Calculated properties

According to transition-state theory on r2SCAN+rVV10, the reaction O-H* + O-P(NMe2)2* → (O)2P(NMe2)* + HNMe2 (later ligand exchange; following O-H* + P(NMe2)3 → O-P(NMe2)2* + HNMe2; the grafted P is bonded to one O of the surface) on amorphous SiO2 with a surface OH density of 4.1 nm⁻² (1.45 nm² supercell) (remark: this method missed its lab check on barriers; a lower path may exist; one patch of a glass that a learned potential made) has a barrier-crossing rate constant at 100 °C expressed as log10(k/s⁻¹) of -2.6, a barrier-crossing rate constant at 200 °C expressed as log10(k/s⁻¹) of 0.9, a barrier-crossing rate constant at 300 °C expressed as log10(k/s⁻¹) of 3.2 and a barrier-crossing rate constant at 400 °C expressed as log10(k/s⁻¹) of 4.8. According to DFT-PBEsol, the band of the bend of OH bonded to three Hf (the higher in wavenumber of 2 such; one mode per cell) at the reacting site after the step N-H* + HfCl4 → N-HfCl3* + HCl on aminated monoclinic HfO2(001) covered with bridging NH2 (3.8 per nm²) and bridging OH (3.8 per nm²) (cell area 1.1 nm²) (remark: such values missed their lab check in r2SCAN+rVV10; the product may have lower forms) has a band position (harmonic approximation) of 963 1/cm. According to DFT-r2SCAN, an O atom (bonded to 4 Zn; to 5 Zn without the defect; 3.78 Å from the defect) at interstitial H (charge -1; as a hydroxyl; nearest metals Zn at 2.4 Å, Zn at 2.4 Å, Zn at 2.4 Å, Zn at 2.6 Å and Zn at 2.7 Å) in amorphous In-Zn mixed oxide with a molar In-to-Zn ratio of 1:5 (remark: such values missed their lab check; a learned potential made the glass; metals trap two of the electrons, and in HSE06 such forms are almost never as stable as charge +1; includes a lasting rearrangement of the glass) has a ¹⁷O quadrupole coupling constant (C_Q) of 3.70 MHz and an EFG asymmetry parameter η of 0.38. According to DFT-PBEsol, the band of the Si-Cl stretch of Cl bonded to Si (one mode per cell) at the reacting site before the step Cl* + H* → HCl(g) (at the two atoms of one dimer (Si-Cl and Si-H)) on otherwise clean Si0.75Ge0.25(001)-2×1 (cell area 2.4 nm²) has a bond length averaged over the stretching bonds of 2.085 Å.